First-principles data

We ran transition-state theory on optB88-vdW//r2SCAN+rVV10 on H2 adsorbed on β-Si3N4(0001) with 6.0 OH and 6.0 NH per nm², carrying the product of O-H* + MoCl5 → O-MoCl4* + HCl (surface cell area 1.50 nm²) (remark: not checked against measurements; the precursor's own reaction is doubtful; the slab has a lower form) and found that its lg(k_des/s⁻¹), molecular desorption, T = 150 °C is 12.2, its lg(k_des/s⁻¹), molecular desorption, T = 250 °C is 12.1, its lg(k_des/s⁻¹), molecular desorption, T = 350 °C is 12.0 and its lg(k_des/s⁻¹), molecular desorption, T = 450 °C is 11.9.
We ran transition-state theory on HSE06-D3(BJ)//r2SCAN+rVV10 on MoO2Cl2 adsorbed on a full inhibitor layer of dichlorodimethylsilane (bound by SiMe2Cl2 + H* → SiC2H6Cl* + HCl; 2.8 per nm²) on amorphous SiO2 with 4.1 OH per nm² (1.45 nm² cell) (remark: not checked against measurements; one patch of a glass that a learned potential made; the slab has a lower form; with estimated vibrations) and found that its lg(k_des/s⁻¹), molecular desorption, T = 250 °C is 12.3.
We ran transition-state theory on rev-vdW-DF2//r2SCAN+rVV10 on tetrakis(dimethylamido)hafnium adsorbed on a full inhibitor layer of hexanethiol (bound by HexSH → C6H13S* + ½ H2; 5.7 per nm²), less one molecule per cell, on clean Ru(0001) surface (surface cell area 1.57 nm²) (remark: not checked against measurements; with estimated vibrations) and found that its lg(k_des/s⁻¹), molecular desorption, T = 150 °C is 12.7.
When bis(ethylcyclopentadienyl)ruthenium adsorbed on a full inhibitor layer of butylphosphonic acid (bound by BuPO3H2 → PC4H10O3* + ½ H2; 5.4 per nm²), less one molecule per cell, on clean Cu(111) surface (surface cell area 1.48 nm²) is calculated with transition-state theory on optB88-vdW//r2SCAN+rVV10 (remark: not checked against measurements; the reference layer relaxed to a lower form; with estimated vibrations), the lg(k_des/s⁻¹), molecular desorption, T = 150 °C is 11.3 and the lg(k_des/s⁻¹), molecular desorption, T = 250 °C is 12.7.